First-principles data

| formula | symmetry | case | functional | remark | result |
|---|---|---|---|---|---|
| (001)-oriented Ni5 Pd2 Pt2 surface | #12 | 11.0 Å film | HISS | doubtful: it includes the strain energy of another functional's geometry | surface energy 1.37 J/m2 |
| LiMnIrO6 | P312 | - | GGA-PBEsol | doubtful | density of states within about 0.2 eV of the Fermi level 0.506 states/eV per atom; spin polarisation near the Fermi level -48.57 %; shear modulus (Hill average) 37.88 GPa; Young's modulus (Hill average) 95.74 GPa; elastic constant C11 211.5 GPa; elastic constant C12 97.05 GPa |